According to HSE06 on r2SCAN geometries, an O atom (neighbours Ga at 1.81 Å (which has 2 O), Zn at 1.95 Å (4 O), Zn at 1.96 Å (4 O); 2.84 Å from the defect) at an O vacancy holding one H (charge -1; as H on metal; the missing O was bonded to 2 Ga and 1 Zn; nearest metals Ga at 1.7 Å, Ga at 1.8 Å, Zn at 3.1 Å, Zn at 3.3 Å and In at 3.4 Å) in amorphous InGaZnO₄ with a low mass density of 5.24 g cm⁻³ (remark: such values missed their lab check; a learned potential made the glass; metals trap two of the electrons, and in HSE06 such forms are almost never as stable as charge +1) has a quadrupole coupling C_Q of ¹⁷O of -4.39 MHz and a field-gradient asymmetry η of 0.65.